SiO2 on 4H-SiC(11-20), O atom (bonded to 2 Si at 1.61 Å with an angle of 144°; 4.6 Å from the defect's centre; 4.7 Å into the amorphous SiO2 from the interface) at an O vacancy (charge 0; 4.0 Å into the amorphous SiO2 from the interface) in a stack by HSE06 ΔSCF (remark: atoms' shifts narrowly missed their lab check; one small model of the interface) → core-level O 1s binding-energy shift (relative to the mean line inside the amorphous SiO2 without the defect) -0.12 eV